DFT results

Within r2SCAN meta-GGA, Bi3SbV4O16 (P2) (+0.8% biaxial strain in the (100) plane) is found to have an elastic strain energy of 0.507 meV/atom and a mean in-plane stress σ_∥ (positive = tensile) of 1.028 GPa.
Within r2SCAN meta-GGA, rhombohedral Ag₇Cu (R3̄m) is found to have a density of states within about 0.2 eV of the Fermi energy of 0.260 states/eV per atom.
orthorhombic CsHg₂TlTe₄ (I222) was studied in DFT-LDA (remark: doubtful: it includes the strain energy of another functional's geometry), where its ΔE_f equals -0.24 eV atom⁻¹.
tetragonal YCu₄Al₂ (I4/mmm) (ε_biax = -3.6% in the (001) plane, all other strains zero) was studied in DFT (PBEsol), where its computed bandgap equals 0.00 eV.